Calculated properties

Formula  System  Method  Remark  Result
cleavage of CoCl2* into CoCl* + Cl* on a CoSi2(111) slab terminated by Si and pre-covered by 3.6 N(CH3)2 per nm²  surface cell area 1.12 nm²  harmonic transition-state theory on optB88-vdW//rev-vdW-DF2  the same calculation in rev-vdW-DF2 missed its lab check on clean surfaces' barriers; the layer rearranges into a higher form than its reference, and a lower one may exist  log10 of the forward rate constant in s⁻¹ (200 °C) 9.1; log10 of the forward rate constant in s⁻¹ (300 °C) 9.8; log10 of the forward rate constant in s⁻¹ (400 °C) 10.3; log10 of the backward rate constant in s⁻¹ (300 °C, per site at unit coverages) 3.7; log10 of the reaction probability per collision from the gas (300 °C, if the layer doesn't block it) 0.0
cleavage of CHNH2* into CNH2* + H* on a D0₂₃ ZrAl3(110) slab terminated by Al  -  harmonic transition-state theory on RPBE//rev-vdW-DF2  -  log10 of the forward rate constant in s⁻¹ (200 °C) 4.4; log10 of the forward rate constant in s⁻¹ (300 °C) 5.9; log10 of the forward rate constant in s⁻¹ (400 °C) 7.0; log10 of the backward rate constant in s⁻¹ (300 °C, per site at unit coverages) 4.7